First-principles data

Task: estimate the hybrid DFT (HSE06) result for a neutral vacancy on the Sn sublattice in Cs2Sb2Sn (#15) (30-atom cell).
Answer: theoretical largest E_g near the Fermi energy 0.815 eV and theoretical electronic gap between occupied and empty levels 0.815 eV

Task: estimate the DFT (LDA) result for MgIn2Se4 (I-42m).
Answer: theoretical largest E_g near the Fermi energy 0.921 eV and theoretical electronic gap between occupied and empty levels 0.921 eV

Q: What does hybrid DFT (HSE06) give for Nb replacing Mo in sodium hexachloromolybdate(III) (Na3MoCl6) (#163) (1 in 4) (remark: doubtful: the run may have ended in a false, metastable or unconverged electronic or spin state)?
A: The theoretical largest E_g near the Fermi energy is 1.703 eV, the theoretical electronic gap between occupied and empty levels is 1.703 eV and the total magnetization of the cell is 3 Bohr magnetons.

Task: estimate the r2SCAN-L result for pyrite-type platinum pernitride.
Answer: theoretical largest E_g near the Fermi energy 1.476 eV and theoretical electronic gap between occupied and empty levels 1.476 eV

Q: What does hybrid DFT (HSE06) give for a neutral Sb vacancy (site 4 of 4) in GaAl5Sb6 (Pmm2) (48-atom cell) (remark: doubtful: a missing or small moment may come from starting with too little spin, or none)?
A: The theoretical largest E_g near the Fermi energy is 0.368 eV and the theoretical electronic gap between occupied and empty levels is 0.000 eV.

Q: What does HSEsol give for a neutral vacancy on the I sublattice (site 1 of 4) in I5Li2Mn (#8) (32-atom cell)?
A: The theoretical largest E_g near the Fermi energy is 2.029 eV, the total magnetization of the cell is 17 Bohr magnetons and the maximum site-projected spin moment is 4.380 Bohr magnetons.

Q: What does r2SCAN-L give for Cd7S8Zn (#44)?
A: The theoretical largest E_g near the Fermi energy is 0.667 eV and the theoretical electronic gap between occupied and empty levels is 0.667 eV.

Task: estimate the hybrid DFT (HSE06) result for Se replacing O (site 1 of 2) in CdN3O6Tl (#146) (8.33% Se).
Answer: theoretical largest E_g near the Fermi energy 2.516 eV and theoretical electronic gap between occupied and empty levels 2.516 eV

Q: What does GW (G₀W₀@r2SCAN) give for a neutral vacancy on the S sublattice (next to 1 Cd and 3 Zn) in Cd3S2Te6Zn5 (#8) (32-atom cell)?
A: The theoretical largest E_g near the Fermi energy is 1.587 eV and the theoretical electronic gap between occupied and empty levels is 1.587 eV.

Task: estimate the r2SCAN+D3(BJ) result for InSiTe3 (#162).
Answer: theoretical largest E_g near the Fermi energy 0.658 eV and theoretical electronic gap between occupied and empty levels 0.658 eV

Task: estimate the DFT (r2SCAN) result for As replacing Sb in B2BaO7Sb2 (#155) (1 in 8).
Answer: theoretical largest E_g near the Fermi energy 3.109 eV and theoretical electronic gap between occupied and empty levels 3.109 eV

Task: estimate the hybrid DFT (HSE06) result for the neutral F self-interstitial in CrF6LiSr (#149) (27-atom cell) (remark: doubtful).
Answer: theoretical largest E_g near the Fermi energy 2.962 eV

Task: estimate the hybrid DFT (HSE06) result for Be replacing Al (site 2 of 3) in Al3As8Ga5 (#160) (1 in 9).
Answer: theoretical largest E_g near the Fermi energy 1.582 eV and theoretical electronic gap between occupied and empty levels 0.000 eV

Q: What does BEEF-vdW give for Bi2PbS4 (#166)?
A: The theoretical largest E_g near the Fermi energy is 0.963 eV and the theoretical electronic gap between occupied and empty levels is 0.963 eV.

Q: What does optPBE-vdW give for CaN4SrTi2 (#99)?
A: The theoretical largest E_g near the Fermi energy is 0.854 eV and the theoretical electronic gap between occupied and empty levels is 0.854 eV.

Task: estimate the hybrid DFT (HSE06) result for HgSTe4Zn4 (#8).
Answer: theoretical largest E_g near the Fermi energy 1.526 eV and theoretical electronic gap between occupied and empty levels 1.526 eV

Q: What does DD-r2SCANH give for S replacing O in BaBi2O6 (#162) (1 in 18)?
A: The theoretical largest E_g near the Fermi energy is 3.000 eV and the theoretical electronic gap between occupied and empty levels is 3.000 eV.
When undoped BaBi2O6 (P-31m) is measured, the optical gap is 2.6 eV (diffuse reflectance).

Q: What does HSE12 give for Al substituting for Co (site 2 of 2) in Co2B2O5 (P-1) (1 in 8)?
A: The theoretical largest E_g near the Fermi energy is 2.441 eV, the theoretical electronic gap between occupied and empty levels is 2.441 eV, the total magnetization of the cell is 20 Bohr magnetons and the maximum site-projected spin moment is 2.711 Bohr magnetons.

Task: estimate the DFT (LDA) result for Te replacing S (4-fold site) in silver aluminum sulfide (AgAlS2) (#156) (2.78% Te).
Answer: theoretical largest E_g near the Fermi energy 1.241 eV and theoretical electronic gap between occupied and empty levels 1.241 eV
In the lab, undoped AgAlS2 (chalcopyrite, I-42d) shows a band gap of 3.13 eV.

Q: What does HISS give for Al4As5Ga3P2 (#160)?
A: The theoretical largest E_g near the Fermi energy is 1.982 eV and the theoretical electronic gap between occupied and empty levels is 1.982 eV.

Q: What does DFT (r2SCAN) give for a neutral Ca-on-Li antisite defect (site 2 of 2) in CaCl6Li2Pb (#146) (30-atom cell)?
A: The theoretical largest E_g near the Fermi energy is 3.336 eV and the theoretical electronic gap between occupied and empty levels is 0.927 eV.

Task: estimate the hybrid DFT (HSE06) result for In substituting for Sn in Sn2OFBr (C2/m) (1 in 12) (remark: doubtful: this method may have relaxed the cell to another structure than the given one).
Answer: theoretical largest E_g near the Fermi energy 1.389 eV and theoretical electronic gap between occupied and empty levels 1.389 eV

Task: estimate the r2SCAN0 result for a neutral vacancy on the O sublattice (site 2 of 3) in CaCoO8S2 (#12) (36-atom cell).
Answer: theoretical largest E_g near the Fermi energy 6.284 eV, theoretical electronic gap between occupied and empty levels 6.284 eV, total magnetization of the cell 9 Bohr magnetons and maximum site-projected spin moment 2.735 Bohr magnetons

Q: What does BEEF-vdW give for alpha-arsenic telluride?
A: The theoretical largest E_g near the Fermi energy is 0.464 eV and the theoretical electronic gap between occupied and empty levels is 0.464 eV.
In the lab, it shows a band gap of 1.0 eV (monoclinic, 0 K).